Simulation summary

| Crystal | Case | Functional | Remark | Isotropic hyperfine coupling constant of ¹⁷⁷Hf [MHz] | ¹⁷⁷Hf dipolar HFC A_dip (A∥ = A_iso + 2A_dip) [MHz] |
|---|---|---|---|---|---|
| monoclinic hafnium dioxide | Cu–Zr complex (Cu_i–Zr_Hf), charge +2, spin 1/2, about C1 symmetry, nucleus: Hf with 7 O at 2.04 to 2.23 Å and 1 Cu at 2.55 Å, 2.55 Å from the atom with the most spin, the higher in isotropic coupling's size of 2 such | HSE06 | hardly checked against measurements for such a metal; the isotropic part lacks core polarization | -5.51 | -0.32 |